First-principles data

formula, space group, method, share of sunlight that a flat surface absorbs [%], plasmonic quality −ε1/ε2 at 633 nm, reflectance at 633 nm [%], transmittance of daylight through a film 10 nm thick [%]
ScPtAl, Pnma, r2SCAN meta-GGA, 42, 0.02, 52, 27